DFT results

With r²SCAN+rVV10, we obtain for Ag1 F6 S16 Sb1 in C2/c (remark: with a line 87% as strong at 155 cm⁻¹) a strongest Raman line between 120 and 400 cm⁻¹ of 228 cm⁻¹.
Calculations on BaC4O4 (barium squarate) in I4/mcm with r²SCAN (remark: with a line 92% as strong at 150 cm⁻¹) yield a strongest Raman line between 120 and 400 cm⁻¹ of 180 cm⁻¹.